First-principles data

According to PBEsol, SnGeSi4N8 in I-4, tetragonal has an elastic stiffness constant C33 of 275.0 GPa, an elastic stiffness constant C44 of 154.9 GPa, a νH of 0.291, a Vickers hardness (empirical model) of 16.32 GPa, a polycrystalline longitudinal sound velocity of 8.940 km s⁻¹ and a transverse acoustic velocity vT in polycrystalline form of 4.855 km s⁻¹. According to evGW0@r²SCAN, Sr2CrTaO6 in P4/mbm, tetragonal (remark: not the ground state) has a computed band-gap energy of 1.72 eV. According to r²SCAN, a sheet of cadmium bromide (uniaxially strained in-plane by +1%, normal to a shortest lattice vector) has an electron affinity (EA) of 3.72 eV. At the r²SCAN level, Ni8In in I4/mmm, tetragonal (ferromagnetic) shows a lattice constant a of 7.599 Å, a c-axis length of 3.578 Å, a ρ of 9.394 g/cm3 and an average nearest-neighbor distance ⟨dNN⟩ of 2.427 Å. At the r²SCAN level, CoNi2Cu2Al5 in P4mm, tetragonal shows a K0 of 158 GPa. According to PBEsol+SOC, Ti2FeIr2PdZn2 in P-4m2, tetragonal has a density of states within about 0.2 eV of the Fermi energy of 0.199 states/eV per atom. At the PET-OMAD-S (machine-learned potential) level, ZrTa3Pt2Ge4 in P-1 shows a transverse acoustic velocity vT in polycrystalline form of 1.571 km s⁻¹ and a Debye temperature ΘD from the average sound velocity of 208.1 K. According to DD-r²SCANH, SrHgS2O8 in R-3, rhombohedral has a computed min. direct gap of 6.691 eV. According to WC, Ba2CaB2Se6 in C2/m, monoclinic has a computed min. direct gap of 1.648 eV. At the RPA@r²SCAN level, CN in P6_3mc, hexagonal shows a ΔE (vs. Pnnm phase) of 1782 meV atom⁻¹. At the PBEsol level, Pd3Co in P63/mmc (-0.75% biaxial strain in the (0001) plane) shows a V/N of 13.6 Å³ per atom. According to HSE06, Fe2Ni in P-3m1 has a V/N of 12.2 Å³ per atom. At the HSE06 level, LaTaN2O in Fmmm, orthorhombic (remark: doubtful) shows an electron band mass of 0.37 mₑ. According to LDA (VWN), Ce2Zn17 in R-3m, rhombohedral has a total magnetic moment per atom of 0.07 μB/atom. According to r²SCAN, Sc2MnZrO6 in R3, rhombohedral has a ρ of 4.587 g/cm3, an average nearest-neighbor distance ⟨dNN⟩ of 2.064 Å, a lattice constant a of 5.383 Å, a c-axis length of 14.37 Å and an average nearest-neighbor distance at the 6-coordinate Zr site of 2.118 Å. According to r²SCAN, Fe4Ni3 in I4/mmm, tetragonal (uniaxial strain ∥ [001]: -2.4%) has a total magnetic moment per atom of 1.88 μB/atom. At the r²SCAN level, Ir2PtCu in P4/mmm shows a ρ of 19.26 g/cm3, an average nearest-neighbor distance ⟨dNN⟩ of 2.654 Å, a lattice constant a of 2.739 Å, a c-axis length of 7.391 Å and an average nearest-neighbor distance at the 12-coordinate Cu site of 2.667 Å. According to SevenNet-0+D3(BJ) (machine-learned potential), C5H7Br2N5 in Pnma, orthorhombic has a formation energy from the elements of -0.29 eV per atom. At the HISS level, CoFe7 in Fm-3m shows a computed band-gap energy of 0.00 eV. According to Stillinger-Weber (force field), Hg2Zn2S3Te in R3m (-1% biaxial strain in the (11-20) plane) has a V/N of 23.8 Å³ per atom. At the PBEsol level, Mn2FePtNi8 in Cm, monoclinic shows a total magnetic moment per atom of 1.20 μB/atom. At the rMS-RPBEl level, EuCu2Al3 in P6/mmm (remark: doubtful) shows a density of states within about 0.2 eV of the Fermi energy of 1.066 states/eV per atom. At the HSE06 level, CdBH5 in C2/c, monoclinic (under biaxial strain of -1% in the (001) plane) shows a computed band-gap energy of 3.54 eV. At the MACE-MPA-0 (machine-learned potential) level, Ni5CuIn4 in P4/mmm, tetragonal shows a V/N of 14.8 Å³ per atom. At the MS-PBEl level, tricopper antimonide in Pm-3m, cubic shows a density of states within about 0.2 eV of the Fermi energy of 0.276 states/eV per atom and an average vF of 10.04 10⁵ m/s. At the AK13 level, MgTl2SiTeSe3 in Cm, monoclinic shows an E_onset (α = 10 μm⁻¹) of 3.008 eV, a reflectance at 589 nm of 23.90 %, a n at 589 nm of 2.911, an optical constant k at λ = 589 nm of 0.072, a n at 193 nm of 1.937 and an optical constant k at λ = 193 nm of 2.067. According to HSE06, NbPtSTe3 in P3m1, trigonal has a density of states within about 0.2 eV of the Fermi energy of 0.560 states/eV per atom. At the r²SCAN level, Hf4NbN4 in I4/m (at 20 GPa) shows a ΔV/V of -6.466 %. At the HSE06 level, CaCdTi4O8 in Amm2, orthorhombic (remark: doubtful) shows a computed band-gap energy of 0.91 eV. According to r²SCAN, CaYSe2 in R-3m (+4.5% biaxial strain in the (0001) plane) has a strain perpendicular to the (0001) plane of -3.840 %. According to PBEsol, Dy2FeRu3Si4 in C222, orthorhombic has a total magnetic moment per atom of 0.99 μB/atom. At the RPA@r²SCAN level, NaCaCoH6 in F-43m shows a formation energy from the elements of -0.40 eV per atom.